DFT results

Calculations on orthorhombic ordered HfSn0.5Si0.5O4 (Pmm2, #25) with DFT (PBE) yield a volume of 26.4 Å³/atom.
Calculations on a neutral Au vacancy in PtAu (P4/mmm) (32-atom cell, Pt-rich) with r2SCAN meta-GGA yield a formation energy of 1.14 eV.
With PET-MAD-S 1.6 (machine-learned potential), we obtain for a (110)-oriented surface of cubic Al1 In1 Pt1 (F-43m, #216) (6.6 Å film) a surface energy of 1.15 J/m2.
With DFT (PBE), we obtain for the (10-10) surface of Ti (P6/mmm) (10.6 Å film) a mean distance to the nearest neighbour of 2.639 Å, a distance between the film's outermost nuclei of 8.901 Å and a shortest distance between two atoms of 2.572 Å.
With DFT (PBE), we obtain for hexagonal Ag1 Al2 Cu1 O4 (P-6m2, #187) a bulk modulus of 161 GPa.
Calculations on a (111)-oriented surface of vacancy-ordered double perovskite Cs2WCl6 (Fm-3m, #225) (6.1 Å film) with r2SCAN meta-GGA yield a work function of 3.90 eV.
Calculations on a (100)-oriented surface of monoclinic H1 Na1 S1 (P2_1/m, #11) (11.3 Å film) with HSE06 hybrid DFT yield an ionization energy of 5.66 eV.
Calculations on trigonal Mg1 O6 Zn5 (P31m, #157) with MACE-MPA-0 (machine-learned potential) yield a volume of 12.4 Å³/atom.
With DFT (PBEsol), we obtain for a neutral Cd vacancy in wurtzite CdO (P63mc) (36-atom cell, Cd-rich) a formation energy of 4.94 eV.
Calculations on the (0001) surface of In2S3 (R-3c) (5.8 Å film) with PW91 yield an ionization energy of 5.92 eV.
Calculations on Sn_Ga in rhombohedral Cu1 Ga1 S2 (R-3m, #166) (1 in 7) with DFT (PBEsol) yield a substitution energy of 0.27 eV.
With DFT (PBE), we obtain for a (100)-oriented surface of orthorhombic C1 Ge1 Si2 (Pmn2_1, #31) (8.1 Å film) an ionization energy of 4.97 eV.
With SCAN, we obtain for neutral Si_P (site 1 of 3) in a sheet of P1 Si1 (36-atom cell, P-rich) (remark: doubtful: it includes the strain energy of another functional's geometry) a formation energy of 2.38 eV.
Calculations on orthorhombic ordered Ta0.5Nb0.5N (Imm2, #44) with DFT-LDA (remark: without LO-TO splitting) yield a highest zone-center phonon frequency of 602 cm-1.
Calculations on the (10-10) surface of VMoO2 (P-3m1) (9.5 Å film) with DFT (PBE) (remark: doubtful: the cells may differ in a second way, such as a distortion that only some of them made, so their differences needn't come from the stated change) yield a mean distance to the nearest neighbour of 2.070 Å, a distance between the film's outermost nuclei of 9.072 Å and a shortest distance between two atoms of 1.972 Å.
Calculations on a (101)-oriented surface of tetragonal Pb2 Pd1 (I4/mcm, #140) (4.4 Å film) with DFT (PBEsol) yield a mean distance to the nearest neighbour of 2.783 Å, a distance between the film's outermost nuclei of 3.035 Å and a shortest distance between two atoms of 2.768 Å.